Computed values

Task: estimate the RPBE//rev-vdW-DF2 result for the reaction MoHCp(CO)2* → MoHCp(CO)* + CO* on Mo(110) (remark: this method puts whole depositions too far uphill).
Answer: energy change of the surface reaction, each species adsorbed on its own 0.06 eV

Task: estimate the r²SCAN result for amorphous Ir45Ta55 with one Ir atom replaced by Ru (sample mean, one value per site) (remark: not checked against measurements; a learned potential made the glass; only 2 sites gave a value; sites were chosen for an easy hop of the host's atom).
Answer: binding energy to a neighboring Ir vacancy (positive = attractive) -0.07 eV and barrier to jump into a neighbouring Ir vacancy 0.93 eV

Task: estimate the LDA result for wurtzite Al0.75Sc0.25N with Si on 18.8% of the cation sites and compensating vacancies on 6.25% of the cation sites (stress-free, one quasi-random Al24Sc12Si9N48 cell, single domain) (remark: not checked against measurements).
Answer: second-order elastic constant C11 306 GPa, second-order elastic constant C12 151 GPa, second-order elastic constant C13 117 GPa, second-order elastic constant C33 190 GPa and second-order elastic constant C44 103 GPa

Q: What does transition-state theory on ωB97M-V//r²SCAN+rVV10 give for the reaction O-H* + Hf(MeCp)2Me(OMe) → O-Hf(MeCp)2(OMe)* + CH4 (Hf(MeCp)2Me(OMe) = methoxo(methyl)bis(methylcyclopentadienyl)hafnium) at a full inhibitor layer of bis(dimethylamino)dimethylsilane (bound by SiMe2(NMe2)2 + H* → SiC4H12N* + C2H7N; 1.7 per nm²) on a-HfO2 (6.7 OH/nm²) (cell footprint 1.19 nm², gas pressure set to 10 Pa) (remark: not checked against measurements; a surface atom is drawn up, over an unknown barrier; an unconfirmed saddle; one patch of a glass that a learned potential made; with estimated vibrations)?
A: The log10 k_fwd (k_fwd in s⁻¹, adsorbed reactant) at 250 °C is -10.6.

Task: estimate the HSE06 on r²SCAN geometries result for an O atom (bonded to 2 In, 1 Ga and 1 Zn; 3.45 Å from the defect) at interstitial H (charge +1; as a hydroxyl; nearest metals Ga at 2.4 Å, Zn at 2.8 Å, In at 2.8 Å, In at 3.4 Å and In at 3.5 Å) in amorphous In-Ga-Zn oxide (In:Ga:Zn = 2:3:1) (remark: such values missed their lab check; a learned potential made the glass).
Answer: NQCC C_Q for ¹⁷O 3.46 MHz

Q: What does HISS give for F_O in amorphous In-Ga-Zn-O (In:Ga:Zn = 10:1:1) (EF = EC, relative to ½F2 and ½O2, O site with In neighbors at 2.09, 2.15, 2.26 and 2.42 Å in the pristine host) (remark: a learned potential made the glass; not checked against measurements; one site in one model)?
A: The formation energy of the defect in the +1 charge state is -1.09 eV and the formation energy of the defect in the -1 charge state is 1.20 eV.

Task: estimate the HSE06 ΔSCF on r²SCAN+rVV10 geometries result for a Si atom (in a molecule with no bond to the surface; bonded to N and 3 C) of intact adsorbed SiMe3(NEt2) on a-SiO2 (4.1 OH/nm²) (adsorbate coverage of 0.69 per nm²) (remark: its lab check passed, but had no case like this; one small patch, and a learned potential made the glass; the surface is metastable, as it has a lower form; at best metastable, as a reacted form is lower).
Answer: Si 2p3/2 binding energy (referenced to the vacuum level of the adsorbate-free surface, calibrated to one measured line) 106.09 eV and Si 2p3/2 binding energy shift relative to the substrate peak -2.83 eV

Task: estimate the r²SCAN result for an O atom (bonded to 2 In and 2 Zn; 3.78 Å from the defect) at an O vacancy (charge +2; the missing O was bonded to 3 In; nearest metals In at 2.5 Å, In at 2.5 Å, In at 2.5 Å, In at 3.3 Å and Zn at 3.4 Å) in amorphous InGaZnO_x (In/Ga/Zn molar ratio 2/1/2) (remark: not checked against measurements; a learned potential made the glass; includes a lasting rearrangement of the glass; without the cell's charged background, about 0.2 eV higher per unit of positive charge; with the core hole its sign may differ).
Answer: ΔEB(O 1s, initial state) with respect to the pristine-film O average -0.10 eV and ΔEB(O 1s, initial state) with respect to the same site in the defect-free cell 0.25 eV

Task: estimate the ωB97M-V/SMD//B3LYP-D4 with no outer waters result for the aqueous half-reaction [MoF(OH)4(H2O)]⁻ + H⁺ + e⁻ ⇌ [MoF(OH)3(H2O)2]⁻ (remark: this method missed its lab check; the method's mean absolute error on like measurements is 0.49 V).
Answer: standard potential E° vs. SHE -0.49 V

Q: What does r²SCAN give for a Zn atom (bonded to 4 O; 2.67 Å from the defect) at an O vacancy holding two H (charge +2; as one H on metal and a hydroxyl; the missing O was bonded to 3 In and 1 Zn; nearest metals In at 2.0 Å, In at 2.3 Å, In at 2.4 Å, Zn at 2.4 Å and Zn at 3.0 Å) in amorphous InGaZnO4 (remark: such values missed their lab check; a learned potential made the glass; the sign means little, as η is near 1)?
A: The ⁶⁷Zn NQCC (C_Q) is 14.8 MHz and the electric field gradient asymmetry parameter is 0.97.

Q: What does HSE06 + Boltzmann transport with a constant mean free path give for La5Pb3Ru [P63/mcm, no. 193] (DFT-r2SCAN optimised crystal structure) (remark: the same calculation in r2SCAN missed its lab check; the mean Hall coefficient's sign depends on the scattering that is assumed; so anisotropic that a polycrystal's value can lie far from the mean)?
A: The nH(295 K) from the magnitude of the mean Hall coefficient is 2.72 ×10²² cm⁻³ and the Hall mobility μH at 295 K per nanometer of mean free path is 0.613 cm²/(V s).

Task: estimate the HSE06 on r²SCAN geometries result for a Ga atom (bonded to 6 O at 1.92 to 2.05 Å) in amorphous InGaZnO_x (In/Ga/Zn molar ratio 1/4/1) (quenched structure 2, no defects) (remark: such values missed their lab check; a learned potential made the glass).
Answer: quadrupole interaction constant C_Q of the ⁷¹Ga nucleus 10.9 MHz

Q: What does transition-state theory on RPBE//r²SCAN+rVV10 give for the etch step *CuF + *F → CuF2(g) (the Cu is an adatom, and takes F from the terrace) on Cu(111) at a terrace loading of 1.1 F/nm² (periodic surface cell, 0.88 nm² in area) (remark: not checked against measurements; a higher saddle may lie on the way; the products lie above the transition state)?
A: The lg(k/s⁻¹) for passage over the barrier at 25 °C is 9.3, the lg(k/s⁻¹) for passage over the barrier at 250 °C is 10.9 and the lg(k/s⁻¹) for passage over the barrier at 600 °C is 11.7.

Q: What does r²SCAN-D4//ωB97X-D3(BJ) give for the gas-phase dissociative ionization e⁻ + MeCp → C6H6⁺ (SMILES CC1=CC=C[C]1) + H + 2 e⁻ (parent molecule: methylcyclopentadienyl radical) (remark: not checked against measurements; a ground state's spin is unsure)?
A: The thermochemical threshold at 0 K is 12.66 eV.

Task: estimate the optB88-vdW//rev-vdW-DF2 result for *CHCHCHCHCCHC + *O → *CCHCHCHCCHC + *OH on Ru(10-11) (remark: the same calculation in rev-vdW-DF2 missed its lab check).
Answer: reaction barrier referenced to the separately adsorbed reactants 1.32 eV

Q: What does r²SCAN+rVV10 give for monoclinic (P21/c) ZrO2 with Ge on 3.12% of the cation sites (stress-free, one quasi-random Zr31GeO64 cell) (remark: not checked against measurements)?
A: The relative energy with respect to the ferroelectric Pca2_1 phase is -30.9 meV per formula unit.

Task: estimate the HSE06 result for Ca2Cu [Pnma] (r2SCAN structure, axes b < a < c) (remark: without dispersion, so weakly bound layers or chains may lie too far apart).
Answer: ballistic-limit conductance per cross-sectional area, current crossing the (111) plane 0.423 ×10¹⁵ S/m²

Q: What does transition-state theory on r²SCAN+rVV10 give for the reaction Si3H8(g) → Si3H7* + H* (dissociative adsorption) at the two atoms of one dimer (bare Si and bare Si) on 2×1 reconstruction of the clean Si(001) surface (slab model with a 2.36 nm² lateral cell) (remark: this method missed its lab check on barriers; a lower path may exist)?
A: The log10 of the surface reaction rate constant in s⁻¹, starting from the adsorbed state, at 800 °C is 10.8 and the log10 of the surface reaction rate constant in s⁻¹, starting from the adsorbed state, at 1000 °C is 10.9.

Task: estimate the r²SCAN result for monoclinic (P21/c) HfO2 with La on 6.25% of the cation sites and Mo on 3.12% of the cation sites (stress-free, one quasi-random Hf29La2MoO64 cell) (remark: not checked against measurements).
Answer: relative energy with respect to the ferroelectric Pca2_1 phase -38.4 meV per formula unit

Task: estimate the r²SCAN+rVV10 result for a Mo atom (bonded to 6 F) of intact adsorbed MoF6 on bare (0001)-oriented cobalt surface (adsorbate coverage of 1.19 per nm²) (remark: at best metastable, as a reacted form is lower).
Answer: shortest Mo-F bond distance 1.83 Å, max. Mo-F bond distance 1.99 Å and perpendicular height above the outermost heavy atom of the adsorbate-free substrate 3.4 Å

Task: estimate the HSE06 on r²SCAN+rVV10 geometries result for layered hexagonal Al0.83Sc0.17N doped with 4.17 cat% Y, held flat (fully relaxed, single Al38Sc8Y2N48 SQS) (remark: not checked against measurements).
Answer: relative energy with respect to the wurtzite phase 155.6 meV per formula unit

Q: What does r²SCAN-D4//ωB97X-D3(BJ) give for the gas-phase ion-pair formation e⁻ + Co(SiH3)(CO)4 → Co(SiH3)(CO)3⁻ + CO⁺ + e⁻ (remark: not checked against measurements; the double hybrid and the other functionals disagree)?
A: The thermochemical threshold at 0 K is 13.23 eV.

Q: What does r²SCAN give for Pt_Mo in Mo3Si [Pm-3n, no. 223] (remark: not checked against measurements)?
A: The relative formation energy of Pt (most stable site = 0) under extreme Mo-rich conditions, at which a native defect forms at no energy cost is 2.92 eV, the relative formation energy of Pt (most stable site = 0) under extreme Si-rich conditions, at which a native defect forms at no energy cost is 0.00 eV and the formation energy above that of the most favorable Pt site, for chemical potentials at the middle of their allowed range is 0.97 eV.

Task: estimate the r²SCAN result for an O atom (bonded to 3 Ga; 2.90 Å from the defect) at an O vacancy holding one H (charge -1; as H on metal; the missing O was bonded to 3 Ga; nearest metals Ga at 1.7 Å, Ga at 1.9 Å, Ga at 2.2 Å, Ga at 2.7 Å and Ga at 3.2 Å) in amorphous Ga2O3 (remark: such values missed their lab check; a learned potential made the glass; metals trap two of the electrons, and in HSE06 such forms are almost never as stable as charge +1).
Answer: NQCC C_Q for ¹⁷O 6.45 MHz and electric field gradient asymmetry parameter 0.36